First-principles data

Task: estimate the HSE06 on r²SCAN geometries result for an O atom (neighbours Ga at 1.85 Å (which has 4 O), Zn at 2.04 Å (4 O), In at 2.07 Å (5 O); 1.38 Å from the defect) at an O vacancy (charge +2; the missing O was bonded to 2 In and 1 Ga; nearest metals Ga at 2.0 Å, In at 2.4 Å, In at 2.4 Å, Zn at 3.1 Å and Ga at 3.3 Å) in amorphous In-Ga-Zn oxide (In:Ga:Zn = 2:1:2) (remark: such values missed their lab check; a learned potential made the glass).
Answer: ¹⁷O quadrupolar coupling constant C_Q 4.45 MHz and quadrupolar asymmetry 0.54

Q: What does r2SCAN give for an O atom (bonded to 1 Ga and 2 Zn; 3.96 Å from the defect) at interstitial H (charge +1; as a hydroxyl; nearest metals Zn at 2.4 Å, Ga at 2.5 Å, Zn at 2.6 Å, Ga at 2.6 Å and Zn at 2.8 Å) in a-Ga-Zn-O (cation ratio Ga:Zn = 1:5) (remark: such values missed their lab check; a learned potential made the glass)?
A: The ¹⁷O quadrupolar coupling constant C_Q is 4.93 MHz and the quadrupolar asymmetry is 0.69.

Task: estimate the HSE06 on r²SCAN geometries result for an O atom (bonded to 3 Zn at 1.90 to 1.94 Å) in a-In-Zn-O (cation ratio In:Zn = 1:3) (defect-free, melt-quenched sample 5) (remark: such values missed their lab check; a learned potential made the glass).
Answer: ¹⁷O quadrupolar coupling constant C_Q 3.58 MHz

Q: What does r2SCAN give for an O atom (bonded to 4 In at 2.13 to 2.37 Å) in a-In-Zn-O (cation ratio In:Zn = 5:1) (defect-free, melt-quenched sample 7) (remark: such values missed their lab check; a learned potential made the glass)?
A: The ¹⁷O quadrupolar coupling constant C_Q is 1.96 MHz and the quadrupolar asymmetry is 0.14.

Q: What does r2SCAN give for an O atom (bonded to 1 In and 2 Ga at 1.85 to 2.19 Å) in a-In-Ga-O (cation ratio In:Ga = 1:5) (defect-free, melt-quenched sample 5) (remark: such values missed their lab check; a learned potential made the glass)?
A: The ¹⁷O quadrupolar coupling constant C_Q is 5.78 MHz and the quadrupolar asymmetry is 0.56.

Task: estimate the LAK on r²SCAN geometries result for an O atom (neighbours Ga at 1.75 Å (which has 3 O), In at 2.15 Å (5 O), In at 2.26 Å (7 O); 2.79 Å from the defect) at an O vacancy (charge +2; the missing O was bonded to 2 Ga; nearest metals Ga at 2.2 Å, Ga at 2.7 Å, Ga at 2.9 Å, In at 3.4 Å and In at 3.5 Å) in a-In-Ga-O (cation ratio In:Ga = 1:2) (remark: such values missed their lab check; a learned potential made the glass).
Answer: ¹⁷O quadrupolar coupling constant C_Q 6.57 MHz and quadrupolar asymmetry 0.55

Q: What does r2SCAN give for an O atom (bonded to 2 Ga and 1 Zn; 3.76 Å from the defect) at interstitial H (charge +1; as a hydroxyl; nearest metals Ga at 2.4 Å, Ga at 2.5 Å, Zn at 2.8 Å, Zn at 2.8 Å and Ga at 3.0 Å) in a-Ga-Zn-O (cation ratio Ga:Zn = 1:1) (remark: such values missed their lab check; a learned potential made the glass)?
A: The ¹⁷O quadrupolar coupling constant C_Q is 6.16 MHz and the quadrupolar asymmetry is 0.30.

Q: What does HSE06 on r²SCAN geometries give for an O atom (bonded to 2 In and 2 Zn; 3.25 Å from the defect) at interstitial H (charge -1; as H on metal; nearest metals Zn at 1.7 Å, In at 1.9 Å, Zn at 2.7 Å, Zn at 2.8 Å and Zn at 3.0 Å) in a-In-Zn-O (cation ratio In:Zn = 1:5) (remark: such values missed their lab check; a learned potential made the glass; usually not the lowest form at this charge; includes a lasting rearrangement of the glass)?
A: The ¹⁷O quadrupolar coupling constant C_Q is 3.02 MHz.

Q: What does LAK on r²SCAN geometries give for an O atom (bonded to 4 Zn; 3.41 Å from the defect) at an O vacancy (charge 0; the missing O was bonded to 2 In and 2 Zn; nearest metals Zn at 1.7 Å, In at 2.1 Å, In at 2.1 Å, Zn at 2.7 Å and Zn at 3.3 Å) in amorphous In-Zn oxide (In:Zn = 1:2) (remark: such values missed their lab check; a learned potential made the glass; it may ionize in a larger cell; the sign means little, as η is near 1)?
A: The ¹⁷O quadrupolar coupling constant C_Q is -3.04 MHz.

Q: What does r2SCAN give for an O atom (bonded to 3 In; 3.90 Å from the defect) at interstitial H (charge -1; as H on metal; nearest metals In at 1.8 Å, In at 2.1 Å, In at 3.1 Å, Ga at 3.3 Å and Ga at 3.3 Å) in a-In-Ga-O (cation ratio In:Ga = 1:1) (remark: such values missed their lab check; a learned potential made the glass; usually not the lowest form at this charge; includes a lasting rearrangement of the glass)?
A: The ¹⁷O quadrupolar coupling constant C_Q is 4.12 MHz and the quadrupolar asymmetry is 0.27.

Task: estimate the HSE06 on r²SCAN geometries result for an O atom (bonded to 2 Ga and 1 Zn; 3.91 Å from the defect) at interstitial H (charge -1; as H on metal; nearest metals Ga at 1.6 Å, Ga at 2.3 Å, Ga at 2.5 Å, Ga at 2.7 Å and Ga at 3.0 Å) in amorphous In-Ga-Zn-O (In:Ga:Zn = 2:3:1) (remark: such values missed their lab check; a learned potential made the glass; usually not the lowest form at this charge).
Answer: ¹⁷O quadrupolar coupling constant C_Q 5.80 MHz

Q: What does r2SCAN give for an O atom (bonded to 3 Ga; 3.24 Å from the defect) at an O vacancy (charge +2; the missing O was bonded to 2 Ga and 1 Zn; nearest metals Zn at 1.9 Å, Ga at 2.5 Å, Ga at 2.8 Å, Ga at 2.8 Å and Ga at 3.2 Å) in a-Ga-Zn-O (cation ratio Ga:Zn = 2:1) (remark: such values missed their lab check; a learned potential made the glass)?
A: The ¹⁷O quadrupolar coupling constant C_Q is 5.22 MHz and the quadrupolar asymmetry is 0.45.

Task: estimate the HSE06 on r²SCAN geometries result for an O atom (bonded to 3 Ga at 1.83 to 1.94 Å) in a-Ga-Zn-O (cation ratio Ga:Zn = 5:1) (defect-free, melt-quenched sample 4) (remark: such values missed their lab check; a learned potential made the glass; the sign means little, as η is near 1).
Answer: ¹⁷O quadrupolar coupling constant C_Q 4.99 MHz

Task: estimate the LAK on r²SCAN geometries result for an O atom (bonded to 2 In and 1 Zn; 2.71 Å from the defect) at an O vacancy holding one H (charge -1; as H on metal; the missing O was bonded to 2 In and 1 Ga; nearest metals Ga at 1.6 Å, In at 1.7 Å, In at 2.4 Å, Zn at 3.3 Å and Zn at 3.7 Å) in amorphous In-Ga-Zn-O (In:Ga:Zn = 5:1:6) (remark: such values missed their lab check; a learned potential made the glass; it may ionize in a larger cell; metals trap two of the electrons, and in HSE06 such forms are almost never as stable as charge +1).
Answer: ¹⁷O quadrupolar coupling constant C_Q 3.86 MHz

Task: estimate the r2SCAN result for an O atom (bonded to 2 In and 2 Ga; 3.83 Å from the defect) at an O vacancy (charge +2; the missing O was bonded to 1 In and 2 Ga; nearest metals In at 2.2 Å, Ga at 2.4 Å, Ga at 3.2 Å, In at 3.7 Å and Ga at 3.8 Å) in amorphous In-Ga-Zn oxide (In:Ga:Zn = 3:2:1) (remark: such values missed their lab check; a learned potential made the glass).
Answer: ¹⁷O quadrupolar coupling constant C_Q 3.17 MHz and quadrupolar asymmetry 0.20

Q: What does LAK on r²SCAN geometries give for an O atom (bonded to 1 In and 2 Ga; 2.88 Å from the defect) at an O vacancy with one H 2.3 Å away (charge +1; as H on metal; the missing O was bonded to 1 In, 1 Ga and 1 Zn; the metals nearest to the vacant site are In at 2.1 Å, Zn at 2.4 Å, Ga at 3.3 Å, In at 3.5 Å and Zn at 3.7 Å) in amorphous InGaZnO4 of low density (5.24 g/cm³) (remark: such values missed their lab check; a learned potential made the glass; includes a lasting rearrangement of the glass)?
A: The ¹⁷O quadrupolar coupling constant C_Q is 4.81 MHz.